Calculations on sinoite (disilicon dinitride oxide) ((010) in-plane biaxial strain of -1.5%) with PBE+D3(BJ) (remark: doubtful) yield a harmonic mean of the directional hole effective masses of 2.198 mₑ.